Simulation summary

Compound & Symmetry & System & Theory & Remark & Result \\
\hline
CaCu2O3 & Pmmn & +0.5% isotropic strain within the (001) plane & DFT-HSE06 & - & calculated band-gap energy 0.0 eV \\
VAu2 & P6/mmm & cell parameters taken from NbAu2 & OFR2 & doubtful: a missing or small moment may come from starting with too little spin, or none & near-Fermi-level density of states (DOS, window half-width ≈ 0.2 eV) 0.729 states/eV per atom; average Fermi velocity 3.026 10⁵ m/s; largest single-site spin moment (m_max) 0.002 Bohr magnetons \\
Ta2WNbSe8 & P-6m2 & - & r2SCAN+D3(BJ) & - & near-Fermi-level density of states (DOS, window half-width ≈ 0.4 eV) 0.517 states/eV per atom \\
IrB2 & Pmmn & - & PET-OMat-S (machine-learned potential) & - & ΔH_f -0.1 eV/atom \\